dissociative electron attachment to gas-phase RhH2Cl yielding Cl⁻ and RhH2
functional: ωB97M-V//ωB97X-D3(BJ)
remark: not checked against measurements; a species has a lower, rearranged form
reaction threshold energy from thermochemistry at 0 K: -0.50 eV

TaF5⁻ + H2O⁺ ion-pair channel of gas-phase TaF5(OH2) under electron impact
functional: B2GP-PLYP-D3(BJ)//ωB97X-D3(BJ)
remark: not checked against measurements
reaction threshold energy from thermochemistry at 0 K: 12.29 eV

dissociative electron attachment to gas-phase TaClBr yielding Cl⁻ and TaBr
functional: r2SCAN-D4//ωB97X-D3(BJ)
remark: not checked against measurements; includes a large, rough spin-orbit shift; a ground state's spin is unsure
reaction threshold energy from thermochemistry at 0 K: 1.91 eV

dissociative electron attachment to gas-phase GaCl2(NH3) producing GaCl2⁻ and NH3
functional: CCSD(T)//ωB97X-D3(BJ)
remark: not checked against measurements
reaction threshold energy from thermochemistry at 0 K: -2.16 eV

gas-phase dissociative ionization e⁻ + SiMe2(NH2)2 → SiMe2(NH2) + NH2⁺ + 2 e⁻
functional: PBE0-D3(BJ)//ωB97X-D3(BJ)
remark: not checked against measurements
reaction threshold energy from thermochemistry at 0 K: 15.57 eV

dissociative electron attachment to gas-phase C2H4 yielding H⁻ and C2H3, parent molecule: ethylene
functional: PBE0-D3(BJ)//ωB97X-D3(BJ)
remark: not checked against measurements
reaction threshold energy from thermochemistry at 0 K: 3.97 eV

gas-phase dissociative ionization e⁻ + iPrNH2 → iPr + NH2⁺ + 2 e⁻, parent molecule: isopropylamine
functional: ωB97M-V//ωB97X-D3(BJ)
reaction threshold energy from thermochemistry at 0 K: 14.70 eV

gas-phase dissociative ionization e⁻ + Zr(NH2)2(NMe2) → Zr(NH2)2⁺ + NMe2 + 2 e⁻
functional: ωB97M-V//ωB97X-D3(BJ)
remark: not checked against measurements
reaction threshold energy from thermochemistry at 0 K: 9.93 eV

gas-phase electron-impact dissociative ionization YH2(OH) + e⁻ → OH⁺ + YH2 + 2e⁻
functional: PBE0-D3(BJ)//ωB97X-D3(BJ)
remark: not checked against measurements
reaction threshold energy from thermochemistry at 0 K: 18.39 eV

gas-phase ion-pair formation e⁻ + MoOCl(OiPr) → MoO(OiPr)⁺ + Cl⁻ + e⁻
functional: PBE0-D3(BJ)//ωB97X-D3(BJ)
remark: not checked against measurements
reaction threshold energy from thermochemistry at 0 K: 8.32 eV

gas-phase dissociative ionization e⁻ + CdMe → Cd⁺ + CH3 + 2 e⁻
functional: CCSD(T)//ωB97X-D3(BJ)
remark: not checked against measurements
reaction threshold energy from thermochemistry at 0 K: 9.31 eV

gas-phase dissociative electron attachment e⁻ + AlH(iPr) → AlH + iPr⁻
functional: r2SCAN-D4//ωB97X-D3(BJ)
remark: not checked against measurements
reaction threshold energy from thermochemistry at 0 K: 2.03 eV

the gas-phase dissociative ionization e⁻ + BH2(iPr) → BH(iPr) + H⁺ + 2 e⁻
functional: PBE0-D3(BJ)//ωB97X-D3(BJ)
remark: not checked against measurements
reaction threshold energy from thermochemistry at 0 K: 17.90 eV

the gas-phase dissociative electron attachment e⁻ + SiCl2(NMe2) → SiCl2 + NMe2⁻
functional: B2GP-PLYP-D3(BJ)//ωB97X-D3(BJ)
remark: not checked against measurements
reaction threshold energy from thermochemistry at 0 K: 1.87 eV

appearance of O⁺ from gaseous TeOF2 under electron impact (co-products: TeF2 + 2 e⁻)
functional: CCSD(T)//ωB97X-D3(BJ)
remark: not checked against measurements
reaction threshold energy from thermochemistry at 0 K: 17.94 eV

the gas-phase dissociative electron attachment e⁻ + TaCl3 → TaCl2 + Cl⁻
functional: B2GP-PLYP-D3(BJ)//ωB97X-D3(BJ)
remark: not checked against measurements; a ground state's spin is unsure
reaction threshold energy from thermochemistry at 0 K: 1.36 eV